Relaxed structures from a DFT study of these cases:
- a 2-atom Sb cluster on β-Si3N4(10-10) with 4.5 NH2 and 4.5 NH per nm²
- a single Sb adatom on β-Si3N4(10-10) with 4.5 NH2 and 4.5 NH per nm²
- a 3-atom Sb cluster on β-Si3N4(10-10) with 4.5 NH2 and 4.5 NH per nm²
- a 4-atom Sb cluster on β-Si3N4(10-10) with 4.5 NH2 and 4.5 NH per nm²
- a 5-atom Sb cluster on β-Si3N4(10-10) with 4.5 NH2 and 4.5 NH per nm²
- a 6-atom Sb cluster on β-Si3N4(10-10) with 4.5 NH2 and 4.5 NH per nm²

They can include metastable forms and reference structures, such as a clean host or a free molecule. Learned potentials proposed many of the starting structures, and made any amorphous part.

A slab (H30N54Sb2Si36), relaxed in r2SCAN+rVV10 with the first 48 atoms held:
122
Lattice="11.5584 0 0 -1.5723 11.451 0 0 0 27.6" pbc="T T F"
H 10.956 0.417 2
H 8.768 2.326 2
H 6.58 4.234 2
H 4.391 6.142 2
H 2.203 8.051 2
H 0.014 9.96 2
H 4.838 0.961 3.159
H 2.649 2.87 3.159
H 0.461 4.778 3.159
H 9.831 6.686 3.159
H 7.642 8.595 3.159
H 5.454 10.504 3.159
Si 10.872 0.317 3.477
Si 8.683 2.225 3.477
Si 6.495 4.134 3.477
Si 4.306 6.042 3.477
Si 2.118 7.951 3.477
Si -0.071 9.859 3.477
N 5.232 0.477 3.956
N 9.247 0.663 3.975
N 3.044 2.386 3.956
N 7.058 2.571 3.975
N 0.855 4.294 3.956
N 4.87 4.48 3.975
N 10.225 6.203 3.956
N 2.681 6.388 3.975
N 8.037 8.111 3.956
N 0.493 8.297 3.975
N 5.848 10.02 3.956
N 9.863 10.205 3.975
N 0.355 1.511 4.179
N 9.725 3.42 4.179
N 7.536 5.328 4.179
N 5.348 7.237 4.179
N 3.159 9.145 4.179
N 0.971 11.054 4.179
Si 1.998 1.186 4.629
Si -0.19 3.095 4.629
Si 9.18 5.004 4.629
Si 6.991 6.912 4.629
Si 4.803 8.82 4.629
Si 2.614 10.729 4.629
Si 6.138 1.516 4.997
Si 3.95 3.425 4.997
Si 1.761 5.333 4.997
Si -0.427 7.242 4.997
Si 8.943 9.15 4.997
Si 6.754 11.059 4.997
N 7.25 0.597 5.945
N 5.062 2.505 5.947
N 2.873 4.416 5.944
N 0.685 6.325 5.945
N 10.056 8.233 5.944
N 7.873 10.149 5.94
N 2.12 1.263 6.359
N -0.065 3.172 6.359
N 9.308 5.084 6.359
N 7.119 6.999 6.364
N 4.93 8.907 6.361
N 2.729 10.801 6.357
Si 3.24 0.344 7.312
Si 1.055 2.254 7.313
Si 10.427 4.162 7.313
Si 8.237 6.066 7.308
Si 6.038 7.982 7.313
Si 3.852 9.887 7.309
Si 7.378 0.734 7.667
Si 5.187 2.637 7.672
Si 2.997 4.548 7.67
Si 0.811 6.456 7.671
Si 10.191 8.366 7.665
Si 7.995 10.282 7.662
N 9.012 0.399 8.139
N 4.632 4.213 8.14
N 2.445 6.127 8.142
N 0.261 8.036 8.143
N 9.627 9.939 8.136
N 6.823 2.305 8.154
N 4.144 1.425 8.296
N 1.953 3.338 8.301
N -0.236 5.248 8.301
N 9.135 7.159 8.299
N 6.995 9.027 8.33
N 4.78 10.957 8.272
N 0.168 1.216 8.388
N 9.535 3.124 8.379
N 7.346 5.036 8.376
N 5.153 6.939 8.372
N 2.973 8.856 8.388
N 0.782 10.764 8.39
H 7.626 8.398 8.835
Si 10.095 1.549 8.857
Si 7.906 3.461 8.858
Si 5.712 5.363 8.853
Si 3.527 7.274 8.861
Si 1.341 9.185 8.862
Si -0.852 11.088 8.855
H 4.405 1.057 9.2
H 2.275 2.925 9.166
H 0.091 4.831 9.163
H 9.45 6.751 9.17
H 4.885 10.71 9.246
N 10.021 1.279 10.561
N 7.857 3.203 10.566
N 5.654 5.078 10.553
N 3.481 6.993 10.561
N 1.3 8.907 10.565
N -0.916 10.787 10.553
H 6.942 3.434 10.944
H 4.736 5.284 10.934
H 9.713 10.873 10.949
H 9.136 1.588 10.956
H 2.584 7.236 10.971
H 0.399 9.153 10.964
H 10.779 1.68 11.098
H 8.544 3.745 11.08
H 6.331 5.625 11.078
H 4.22 7.441 11.091
H 2.026 9.382 11.088
H -0.273 11.326 11.119
Sb 6.587 9.614 11.196
Sb 8.111 7.976 12.296

A slab (H30N54Sb2Si36), relaxed in PBEsol with the first 48 atoms held:
122
Lattice="11.5584 0 0 -1.5723 11.451 0 0 0 27.6" pbc="T T F"
H 10.956 0.417 2
H 8.768 2.326 2
H 6.58 4.234 2
H 4.391 6.142 2
H 2.203 8.051 2
H 0.014 9.96 2
H 4.838 0.961 3.159
H 2.649 2.87 3.159
H 0.461 4.778 3.159
H 9.831 6.686 3.159
H 7.642 8.595 3.159
H 5.454 10.504 3.159
Si 10.872 0.317 3.477
Si 8.683 2.225 3.477
Si 6.495 4.134 3.477
Si 4.306 6.042 3.477
Si 2.118 7.951 3.477
Si -0.071 9.859 3.477
N 5.232 0.477 3.956
N 9.247 0.663 3.975
N 3.044 2.386 3.956
N 7.058 2.571 3.975
N 0.855 4.294 3.956
N 4.87 4.48 3.975
N 10.225 6.203 3.956
N 2.681 6.388 3.975
N 8.037 8.111 3.956
N 0.493 8.297 3.975
N 5.848 10.02 3.956
N 9.863 10.205 3.975
N 0.355 1.511 4.179
N 9.725 3.42 4.179
N 7.536 5.328 4.179
N 5.348 7.237 4.179
N 3.159 9.145 4.179
N 0.971 11.054 4.179
Si 1.998 1.186 4.629
Si -0.19 3.095 4.629
Si 9.18 5.004 4.629
Si 6.991 6.912 4.629
Si 4.803 8.82 4.629
Si 2.614 10.729 4.629
Si 6.138 1.516 4.997
Si 3.95 3.425 4.997
Si 1.761 5.333 4.997
Si -0.427 7.242 4.997
Si 8.943 9.15 4.997
Si 6.754 11.059 4.997
N 0.688 6.325 5.948
N 10.057 8.232 5.944
N 7.26 0.61 5.958
N 5.073 2.516 5.957
N 2.877 4.421 5.952
N 7.868 10.141 5.953
N 2.122 1.269 6.369
N -0.062 3.179 6.364
N 9.306 5.094 6.361
N 7.109 7.005 6.356
N 4.92 8.912 6.365
N 2.732 10.816 6.369
Si 3.242 0.358 7.334
Si 1.061 2.269 7.328
Si 10.44 4.189 7.314
Si 8.239 6.098 7.307
Si 6.046 7.997 7.32
Si 3.856 9.904 7.33
Si 7.389 0.733 7.693
Si 5.194 2.646 7.692
Si 3.003 4.56 7.685
Si 0.824 6.463 7.676
Si 10.188 8.363 7.667
Si 7.998 10.268 7.683
N 0.265 8.04 8.136
N 9.64 9.936 8.15
N 9.032 0.398 8.168
N 6.84 2.316 8.193
N 4.639 4.223 8.165
N 2.458 6.144 8.16
N 4.159 1.427 8.338
N 1.972 3.338 8.328
N -0.208 5.247 8.312
N 9.138 7.167 8.292
N 6.938 9.075 8.327
N 4.763 10.98 8.336
N 0.167 1.241 8.418
N 9.54 3.156 8.391
N 7.336 5.068 8.378
N 5.155 6.966 8.395
N 2.96 8.884 8.422
N 0.778 10.789 8.441
Si 7.912 3.517 8.843
Si 10.079 1.584 8.882
Si 5.705 5.393 8.874
Si 3.528 7.302 8.896
Si 1.315 9.193 8.88
Si -0.878 11.109 8.882
H 4.589 0.926 9.12
H 2.37 2.865 9.142
H 5.171 10.49 9.136
H 0.122 4.816 9.178
H 9.316 6.833 9.247
H 7.245 8.647 9.205
N 9.83 1.514 10.601
N 7.893 3.519 10.623
N 5.669 5.131 10.591
N 3.493 7.048 10.607
N 1.159 8.843 10.571
N -1.198 10.931 10.577
H 6.947 3.832 10.945
H 0.271 8.444 10.883
H 10.171 9.983 10.909
H 10.206 0.623 10.956
H 8.205 2.594 10.977
H 4.72 5.284 10.959
H 2.611 7.41 10.997
H 10.342 2.26 11.091
H 6.3 5.789 11.085
H 4.275 7.488 11.098
H -0.591 11.41 11.242
H 1.501 9.515 11.257
Sb 9.536 4.992 11.582
Sb 8.511 7.301 11.921

A slab (H30N54Sb2Si36), relaxed in rev-vdW-DF2 with the first 48 atoms held:
122
Lattice="11.5584 0 0 -1.5723 11.451 0 0 0 27.6" pbc="T T F"
H 10.956 0.417 2
H 8.768 2.326 2
H 6.58 4.234 2
H 4.391 6.142 2
H 2.203 8.051 2
H 0.014 9.96 2
H 4.838 0.961 3.159
H 2.649 2.87 3.159
H 0.461 4.778 3.159
H 9.831 6.686 3.159
H 7.642 8.595 3.159
H 5.454 10.504 3.159
Si 10.872 0.317 3.477
Si 8.683 2.225 3.477
Si 6.495 4.134 3.477
Si 4.306 6.042 3.477
Si 2.118 7.951 3.477
Si -0.071 9.859 3.477
N 5.232 0.477 3.956
N 9.247 0.663 3.975
N 3.044 2.386 3.956
N 7.058 2.571 3.975
N 0.855 4.294 3.956
N 4.87 4.48 3.975
N 10.225 6.203 3.956
N 2.681 6.388 3.975
N 8.037 8.111 3.956
N 0.493 8.297 3.975
N 5.848 10.02 3.956
N 9.863 10.205 3.975
N 0.355 1.511 4.179
N 9.725 3.42 4.179
N 7.536 5.328 4.179
N 5.348 7.237 4.179
N 3.159 9.145 4.179
N 0.971 11.054 4.179
Si 1.998 1.186 4.629
Si -0.19 3.095 4.629
Si 9.18 5.004 4.629
Si 6.991 6.912 4.629
Si 4.803 8.82 4.629
Si 2.614 10.729 4.629
Si 6.138 1.516 4.997
Si 3.95 3.425 4.997
Si 1.761 5.333 4.997
Si -0.427 7.242 4.997
Si 8.943 9.15 4.997
Si 6.754 11.059 4.997
N 10.057 8.232 5.947
N 7.258 0.608 5.963
N 5.071 2.513 5.961
N 2.875 4.419 5.957
N 0.687 6.324 5.952
N 7.869 10.141 5.957
N 2.119 1.27 6.371
N -0.068 3.177 6.368
N 9.299 5.088 6.365
N 7.105 7.001 6.362
N 4.917 8.909 6.369
N 2.731 10.816 6.371
Si 3.248 0.365 7.339
Si 1.064 2.276 7.335
Si 10.44 4.192 7.324
Si 8.241 6.1 7.318
Si 6.051 8.002 7.33
Si 3.861 9.909 7.337
Si 7.401 0.745 7.7
Si 5.206 2.657 7.697
Si 3.015 4.572 7.69
Si 0.836 6.474 7.682
Si 10.198 8.373 7.673
Si 8.011 10.28 7.69
N 0.28 8.055 8.14
N 9.047 0.414 8.172
N 6.856 2.332 8.197
N 4.654 4.24 8.161
N 2.474 6.161 8.164
N 9.656 9.952 8.156
N 4.162 1.444 8.331
N 1.973 3.357 8.321
N -0.207 5.264 8.309
N 9.15 7.174 8.295
N 6.954 9.081 8.324
N 4.772 10.992 8.329
N 0.182 1.258 8.447
N 9.553 3.172 8.43
N 7.349 5.085 8.417
N 5.168 6.983 8.43
N 2.973 8.901 8.45
N 0.792 10.804 8.46
Si 10.09 1.594 8.904
Si 7.92 3.527 8.88
Si 5.712 5.402 8.896
Si 3.537 7.316 8.92
Si 1.325 9.207 8.898
Si -0.864 11.121 8.901
H 4.468 1.028 9.21
H 2.238 2.978 9.23
H 0.004 4.922 9.246
H 5.059 10.587 9.221
H 9.297 6.869 9.261
H 7.179 8.715 9.251
N 9.834 1.496 10.627
N 5.636 5.111 10.611
N 3.488 7.05 10.634
N 1.155 8.852 10.59
N -1.167 10.937 10.602
N 7.896 3.51 10.66
H 0.275 8.445 10.907
H -1.329 9.992 10.947
H 10.151 0.585 10.978
H 8.223 2.598 11.018
H 6.955 3.786 11
H 4.678 5.213 10.963
H 2.608 7.389 11.037
H 10.374 2.202 11.14
H 6.229 5.762 11.146
H 4.268 7.467 11.146
H 1.513 9.505 11.285
H -0.564 11.437 11.257
Sb 9.548 5.08 11.694
Sb 8.491 7.394 11.986

A slab (H30N54Sb3Si36, net moment 1 μB), relaxed in r2SCAN+rVV10 with the first 48 atoms held:
123
Lattice="11.5584 0 0 -1.5723 11.451 0 0 0 27.6" pbc="T T F"
H 10.956 0.417 2
H 8.768 2.326 2
H 6.58 4.234 2
H 4.391 6.142 2
H 2.203 8.051 2
H 0.014 9.96 2
H 4.838 0.961 3.159
H 2.649 2.87 3.159
H 0.461 4.778 3.159
H 9.831 6.686 3.159
H 7.642 8.595 3.159
H 5.454 10.504 3.159
Si 10.872 0.317 3.477
Si 8.683 2.225 3.477
Si 6.495 4.134 3.477
Si 4.306 6.042 3.477
Si 2.118 7.951 3.477
Si -0.071 9.859 3.477
N 5.232 0.477 3.956
N 9.247 0.663 3.975
N 3.044 2.386 3.956
N 7.058 2.571 3.975
N 0.855 4.294 3.956
N 4.87 4.48 3.975
N 10.225 6.203 3.956
N 2.681 6.388 3.975
N 8.037 8.111 3.956
N 0.493 8.297 3.975
N 5.848 10.02 3.956
N 9.863 10.205 3.975
N 0.355 1.511 4.179
N 9.725 3.42 4.179
N 7.536 5.328 4.179
N 5.348 7.237 4.179
N 3.159 9.145 4.179
N 0.971 11.054 4.179
Si 1.998 1.186 4.629
Si -0.19 3.095 4.629
Si 9.18 5.004 4.629
Si 6.991 6.912 4.629
Si 4.803 8.82 4.629
Si 2.614 10.729 4.629
Si 6.138 1.516 4.997
Si 3.95 3.425 4.997
Si 1.761 5.333 4.997
Si -0.427 7.242 4.997
Si 8.943 9.15 4.997
Si 6.754 11.059 4.997
N 7.255 0.596 5.941
N 5.064 2.505 5.939
N 2.878 4.418 5.947
N 0.694 6.333 5.95
N 10.064 8.236 5.948
N 7.869 10.139 5.946
N 2.106 1.272 6.356
N -0.073 3.19 6.361
N 9.298 5.1 6.36
N 7.109 7.008 6.361
N 4.908 8.903 6.357
N 2.714 10.807 6.355
Si 3.247 0.377 7.304
Si 1.057 2.281 7.313
Si 10.426 4.192 7.318
Si 8.24 6.1 7.318
Si 6.052 8.01 7.316
Si 3.867 9.921 7.304
Si 7.395 0.744 7.664
Si 5.204 2.646 7.658
Si 3.019 4.556 7.67
Si 0.835 6.47 7.674
Si 10.198 8.385 7.67
Si 8.005 10.297 7.67
N 9.036 0.431 8.142
N 6.843 2.325 8.118
N 4.663 4.226 8.134
N 2.48 6.142 8.143
N 9.651 9.97 8.125
N 0.292 8.064 8.155
N 4.157 1.448 8.268
N 1.97 3.355 8.297
N -0.208 5.265 8.293
N 9.168 7.171 8.281
N 6.968 9.087 8.278
N 4.779 10.992 8.263
N 0.17 1.261 8.402
N 9.531 3.177 8.408
N 7.35 5.082 8.418
N 5.164 6.991 8.412
N 2.979 8.908 8.412
N 0.786 10.818 8.413
Si 1.351 9.255 8.827
Si 10.094 1.594 8.873
Si 7.885 3.487 8.852
Si 5.697 5.406 8.858
Si 3.518 7.325 8.864
Si -0.861 11.132 8.855
H 2.22 2.981 9.204
H 0.03 4.899 9.204
H 4.212 1.229 9.258
H 9.249 6.931 9.257
H 6.828 9.035 9.277
H 4.691 10.894 9.27
N 7.707 3.159 10.533
N 10.051 1.332 10.58
N 5.4 5.245 10.554
N 3.262 7.233 10.576
N 1.204 9.083 10.613
N -0.946 10.83 10.559
H 6.889 2.657 10.849
H 1.523 8.131 10.837
H 0.211 9.231 10.83
H 5.357 4.3 10.906
H 3.607 6.35 10.943
H 9.676 10.996 10.916
H 9.17 1.626 10.986
H 10.8 1.788 11.087
H 3.748 7.971 11.081
H -0.312 11.412 11.101
H 8.043 3.795 11.24
H 5.963 5.803 11.182
Sb 4.015 1.381 12.018
Sb 4.612 11.092 11.984
Sb 2.074 10.138 12.509

A slab (H30N54Sb3Si36, net moment 1 μB), relaxed in r2SCAN+rVV10 with the first 48 atoms held:
123
Lattice="11.5584 0 0 -1.5723 11.451 0 0 0 27.6" pbc="T T F"
H 10.956 0.417 2
H 8.768 2.326 2
H 6.58 4.234 2
H 4.391 6.142 2
H 2.203 8.051 2
H 0.014 9.96 2
H 4.838 0.961 3.159
H 2.649 2.87 3.159
H 0.461 4.778 3.159
H 9.831 6.686 3.159
H 7.642 8.595 3.159
H 5.454 10.504 3.159
Si 10.872 0.317 3.477
Si 8.683 2.225 3.477
Si 6.495 4.134 3.477
Si 4.306 6.042 3.477
Si 2.118 7.951 3.477
Si -0.071 9.859 3.477
N 5.232 0.477 3.956
N 9.247 0.663 3.975
N 3.044 2.386 3.956
N 7.058 2.571 3.975
N 0.855 4.294 3.956
N 4.87 4.48 3.975
N 10.225 6.203 3.956
N 2.681 6.388 3.975
N 8.037 8.111 3.956
N 0.493 8.297 3.975
N 5.848 10.02 3.956
N 9.863 10.205 3.975
N 0.355 1.511 4.179
N 9.725 3.42 4.179
N 7.536 5.328 4.179
N 5.348 7.237 4.179
N 3.159 9.145 4.179
N 0.971 11.054 4.179
Si 1.998 1.186 4.629
Si -0.19 3.095 4.629
Si 9.18 5.004 4.629
Si 6.991 6.912 4.629
Si 4.803 8.82 4.629
Si 2.614 10.729 4.629
Si 6.138 1.516 4.997
Si 3.95 3.425 4.997
Si 1.761 5.333 4.997
Si -0.427 7.242 4.997
Si 8.943 9.15 4.997
Si 6.754 11.059 4.997
N 7.251 0.596 5.936
N 5.062 2.505 5.945
N 10.056 8.234 5.945
N 7.867 10.139 5.942
N 2.881 4.425 5.953
N 0.694 6.329 5.951
N 2.114 1.274 6.36
N -0.072 3.181 6.362
N 9.302 5.088 6.362
N 7.115 6.994 6.357
N 4.921 8.902 6.354
N 2.729 10.818 6.352
Si 3.24 0.36 7.311
Si 1.05 2.267 7.318
Si 10.422 4.174 7.319
Si 8.241 6.085 7.317
Si 6.062 8.004 7.302
Si 3.862 9.913 7.296
Si 7.386 0.729 7.655
Si 5.196 2.631 7.669
Si 3.014 4.548 7.681
Si 0.816 6.462 7.68
Si 10.185 8.379 7.67
Si 8.008 10.283 7.665
N 9.021 0.408 8.122
N 6.837 2.303 8.128
N 4.656 4.213 8.146
N 0.264 8.041 8.136
N 9.643 9.963 8.141
N 2.465 6.133 8.186
N 4.145 1.435 8.297
N 1.962 3.345 8.303
N -0.219 5.247 8.303
N 9.15 7.163 8.291
N 6.97 9.072 8.277
N 4.772 10.978 8.266
N 0.156 1.25 8.404
N 9.53 3.153 8.411
N 7.349 5.059 8.402
N 5.164 6.972 8.378
N 2.959 8.887 8.368
N 0.779 10.782 8.385
Si 3.538 7.336 8.811
Si 1.323 9.206 8.846
Si 10.072 1.562 8.855
Si 7.878 3.472 8.856
Si 5.702 5.395 8.851
Si -0.849 11.12 8.877
H 4.385 1.062 9.209
H 2.258 2.938 9.18
H 0.085 4.837 9.175
H 9.394 6.806 9.204
H 7.129 8.773 9.229
H 4.913 10.685 9.225
N 9.934 1.225 10.541
N 7.59 3.28 10.542
N 1.254 8.9 10.548
N 5.435 5.302 10.563
N 3.533 7.346 10.6
N -0.879 10.86 10.578
H 9.033 0.915 10.879
H 7.333 2.362 10.88
H 5.686 4.382 10.912
H 2.598 7.633 10.931
H 0.303 8.933 10.9
H 3.822 6.427 10.952
H 9.821 11.193 11.004
H 6.01 5.958 11.086
H 1.797 9.561 11.105
H -0.086 11.23 11.086
H 10.345 1.864 11.208
H 8.189 3.74 11.212
Sb 5.106 8.729 11.611
Sb 4.01 11.273 11.832
Sb 3.768 9.47 13.919

A slab (H30N54Sb3Si36, net moment 1 μB), relaxed in r2SCAN+rVV10 with the first 48 atoms held:
123
Lattice="11.5584 0 0 -1.5723 11.451 0 0 0 27.6" pbc="T T F"
H 10.956 0.417 2
H 8.768 2.326 2
H 6.58 4.234 2
H 4.391 6.142 2
H 2.203 8.051 2
H 0.014 9.96 2
H 4.838 0.961 3.159
H 2.649 2.87 3.159
H 0.461 4.778 3.159
H 9.831 6.686 3.159
H 7.642 8.595 3.159
H 5.454 10.504 3.159
Si 10.872 0.317 3.477
Si 8.683 2.225 3.477
Si 6.495 4.134 3.477
Si 4.306 6.042 3.477
Si 2.118 7.951 3.477
Si -0.071 9.859 3.477
N 5.232 0.477 3.956
N 9.247 0.663 3.975
N 3.044 2.386 3.956
N 7.058 2.571 3.975
N 0.855 4.294 3.956
N 4.87 4.48 3.975
N 10.225 6.203 3.956
N 2.681 6.388 3.975
N 8.037 8.111 3.956
N 0.493 8.297 3.975
N 5.848 10.02 3.956
N 9.863 10.205 3.975
N 0.355 1.511 4.179
N 9.725 3.42 4.179
N 7.536 5.328 4.179
N 5.348 7.237 4.179
N 3.159 9.145 4.179
N 0.971 11.054 4.179
Si 1.998 1.186 4.629
Si -0.19 3.095 4.629
Si 9.18 5.004 4.629
Si 6.991 6.912 4.629
Si 4.803 8.82 4.629
Si 2.614 10.729 4.629
Si 6.138 1.516 4.997
Si 3.95 3.425 4.997
Si 1.761 5.333 4.997
Si -0.427 7.242 4.997
Si 8.943 9.15 4.997
Si 6.754 11.059 4.997
N 2.876 4.412 5.945
N 0.687 6.32 5.938
N 10.057 8.231 5.944
N 7.871 10.142 5.945
N 7.256 0.608 5.951
N 5.073 2.512 5.952
N 2.116 1.278 6.359
N -0.077 3.182 6.351
N 9.287 5.091 6.354
N 7.101 7.005 6.358
N 4.917 8.912 6.362
N 2.732 10.819 6.361
Si 3.243 0.367 7.318
Si 1.054 2.278 7.311
Si 10.433 4.19 7.295
Si 8.243 6.11 7.302
Si 6.047 8.008 7.318
Si 3.857 9.911 7.32
Si 7.393 0.738 7.677
Si 5.2 2.654 7.679
Si 3.007 4.556 7.668
Si 0.822 6.463 7.657
Si 10.2 8.381 7.666
Si 8.019 10.28 7.669
N 9.036 0.407 8.13
N 4.652 4.24 8.137
N 2.459 6.139 8.129
N 0.28 8.04 8.125
N 9.664 9.959 8.143
N 6.849 2.329 8.18
N 4.168 1.44 8.281
N 1.967 3.353 8.277
N -0.228 5.267 8.262
N 9.145 7.183 8.283
N 6.966 9.08 8.298
N 4.778 10.983 8.295
N 0.155 1.265 8.393
N 9.54 3.166 8.378
N 7.346 5.089 8.39
N 5.155 6.991 8.413
N 2.968 8.891 8.418
N 0.783 10.797 8.408
Si 10.073 1.587 8.847
Si 7.919 3.527 8.812
Si 5.704 5.404 8.854
Si 3.506 7.3 8.86
Si 1.314 9.213 8.855
Si -0.863 11.15 8.881
H 9.313 6.869 9.231
H 7.24 8.692 9.19
H 5.02 10.62 9.206
H 4.245 1.201 9.258
H 1.869 3.254 9.279
H -0.224 5.077 9.258
N 3.377 6.964 10.545
N 1.016 9.006 10.543
N 9.788 1.457 10.55
N 7.939 3.497 10.605
N 5.651 5.1 10.562
N -1.097 11.072 10.585
H 9.944 0.513 10.89
H 8.364 2.608 10.918
H 4.705 5.218 10.911
H 2.48 6.664 10.902
H 0.755 8.081 10.856
H 6.988 3.638 10.961
H -0.621 10.276 11
H 0.735 0.46 11.09
H 10.38 2.07 11.113
H 6.227 5.744 11.099
H 3.828 7.571 11.215
H 1.642 9.428 11.214
Sb 9.074 5.227 11.633
Sb 0.186 4.485 11.888
Sb 9.964 3.986 13.943

A slab (H30N54Sb3Si36, net moment 1 μB), relaxed in PBEsol with the first 48 atoms held:
123
Lattice="11.5584 0 0 -1.5723 11.451 0 0 0 27.6" pbc="T T F"
H 10.956 0.417 2
H 8.768 2.326 2
H 6.58 4.234 2
H 4.391 6.142 2
H 2.203 8.051 2
H 0.014 9.96 2
H 4.838 0.961 3.159
H 2.649 2.87 3.159
H 0.461 4.778 3.159
H 9.831 6.686 3.159
H 7.642 8.595 3.159
H 5.454 10.504 3.159
Si 10.872 0.317 3.477
Si 8.683 2.225 3.477
Si 6.495 4.134 3.477
Si 4.306 6.042 3.477
Si 2.118 7.951 3.477
Si -0.071 9.859 3.477
N 5.232 0.477 3.956
N 9.247 0.663 3.975
N 3.044 2.386 3.956
N 7.058 2.571 3.975
N 0.855 4.294 3.956
N 4.87 4.48 3.975
N 10.225 6.203 3.956
N 2.681 6.388 3.975
N 8.037 8.111 3.956
N 0.493 8.297 3.975
N 5.848 10.02 3.956
N 9.863 10.205 3.975
N 0.355 1.511 4.179
N 9.725 3.42 4.179
N 7.536 5.328 4.179
N 5.348 7.237 4.179
N 3.159 9.145 4.179
N 0.971 11.054 4.179
Si 1.998 1.186 4.629
Si -0.19 3.095 4.629
Si 9.18 5.004 4.629
Si 6.991 6.912 4.629
Si 4.803 8.82 4.629
Si 2.614 10.729 4.629
Si 6.138 1.516 4.997
Si 3.95 3.425 4.997
Si 1.761 5.333 4.997
Si -0.427 7.242 4.997
Si 8.943 9.15 4.997
Si 6.754 11.059 4.997
N 7.256 0.597 5.949
N 5.065 2.506 5.947
N 2.881 4.422 5.952
N 0.697 6.338 5.954
N 10.065 8.24 5.954
N 7.87 10.142 5.953
N 2.115 1.278 6.362
N -0.066 3.194 6.367
N 9.303 5.1 6.368
N 7.115 7.006 6.368
N 4.917 8.906 6.363
N 2.724 10.813 6.361
Si 3.261 0.388 7.316
Si 1.07 2.292 7.324
Si 10.438 4.202 7.331
Si 8.251 6.107 7.333
Si 6.064 8.017 7.327
Si 3.882 9.932 7.317
Si 7.405 0.752 7.675
Si 5.213 2.655 7.669
Si 3.027 4.567 7.679
Si 0.843 6.479 7.683
Si 10.207 8.394 7.681
Si 8.017 10.307 7.68
N 6.855 2.338 8.128
N 4.673 4.238 8.145
N 9.665 9.982 8.138
N 9.05 0.445 8.15
N 2.492 6.154 8.152
N 0.303 8.074 8.164
N 4.158 1.464 8.296
N 1.973 3.369 8.327
N -0.197 5.271 8.324
N 9.183 7.173 8.307
N 6.982 9.093 8.295
N 4.786 11.004 8.288
N 0.187 1.272 8.423
N 9.547 3.188 8.436
N 5.179 7.003 8.442
N 2.994 8.919 8.434
N 0.802 10.83 8.434
N 7.366 5.094 8.455
Si 10.109 1.602 8.897
Si 7.897 3.493 8.882
Si 5.707 5.414 8.887
Si 3.528 7.335 8.892
Si 1.363 9.264 8.851
Si -0.846 11.141 8.881
H 2.312 2.924 9.183
H 0.166 4.81 9.16
H 9.389 6.829 9.243
H 4.25 1.21 9.289
H 6.934 8.955 9.302
H 4.729 10.876 9.308
N 10.058 1.329 10.61
N 7.715 3.135 10.566
N 5.383 5.243 10.587
N 3.257 7.243 10.609
N 1.201 9.087 10.639
N -0.927 10.842 10.594
H 0.194 9.275 10.845
H 6.881 2.622 10.863
H 5.318 4.28 10.921
H 1.526 8.118 10.859
H 9.689 11.071 10.945
H 9.157 1.657 10.985
H 3.654 6.359 10.965
H 10.802 1.821 11.113
H 3.731 8.008 11.109
H -0.257 11.419 11.123
H 5.97 5.78 11.228
H 8.025 3.786 11.285
Sb 4.043 1.377 12.036
Sb 4.627 11.074 11.993
Sb 2.083 10.134 12.52
